| crystal | space group | case | method | remark | result |
|---|---|---|---|---|---|
| SrAl2Ge2 | Fmmm | - | optB88-vdW | doubtful: it relaxed to a cell whose proportions differ from the given one's by over 8% | average volume per atom 22.7 Å3/atom |
| K4ThO4(010) surface | C2/m | 5.6 Å thick | HSEsol+SOC | - | electron affinity χ 1.36 eV |
| Cs2TeCl4Br2 | I4/mmm | - | HSE06 | - | calculated largest eigenvalue gap in the neighborhood of the Fermi level 2.922 eV; calculated gap between the highest occupied and lowest unoccupied levels 2.922 eV |
| Lu4ZrTi3O14 | R-3m | - | r2SCAN | - | average electron effective mass 0.98 m_e |
| Ru6RhAl7 | P4/mmm | - | PBEsol | - | density of states within about 0.4 eV of the Fermi energy 0.690 states/eV per atom |
| YBO2Se | Cmc21 | - | SevenNet-0 (machine-learned potential) | without LO-TO splitting | maximum zone-center phonon frequency (no LO-TO splitting) 1449 cm-1 |
| Ti3Ir2Ge3(10-10) surface | P-62m | 12.2 Å thick | SOGGA | - | work function 4.61 eV |
| Mn2ZrGe2 | - | (100)-oriented film, ca. 8 Å thick, in the ordered crystal's own setting | r2SCAN | - | calculated electronic band gap 0.00 eV |
| Sr2ZrSnO6(010) surface | P21/c | 5.8 Å thick | HSE06 | - | surface energy γ 1.12 J/m2 |
| Li4ZnN2 | R-3m | - | PBEsol | - | ΔEf -0.45 eV per atom |
| Ti3Mn8Al | P3m1 | substitutional vanadium impurity at the titanium site (next to 3 Al, 12 Mn and 1 Ti), 1 out of 9 | r2SCAN | - | length of lattice vector a 4.668 Å; c lattice constant 7.713 Å; ⟨d⟩ from the doped site to its 16 NNs 2.754 Å; volume change per atom -0.578 % |
| NaLiB2C2 | Pmm2 | - | r2SCAN | - | crystallographic density Dx 2.405 g/cm3; average nearest-neighbor distance 1.904 Å; average distance between Na and its 18 nearest neighbours 2.613 Å; average distance between Li and its 18 nearest neighbours 2.608 Å |